h-BN (P63/mmc), Al on B's site next to C on N's site, at the measured lattice, charge +1, atom: B with 2 N at 1.42 to 1.45 Å and 1 C at 1.50 Å, 1.5 Å from the defect by r2SCAN ΔSCF (remark: such values missed their lab check, which had only other elements) → B 1s XPS chemical shift relative to the defect-free host 0.14 eV, B 1s initial-state CLS vs. defect-free bulk 0.52 eV, core-hole screening component of the boron 1s XPS chemical shift vs. the defect-free crystal -0.38 eV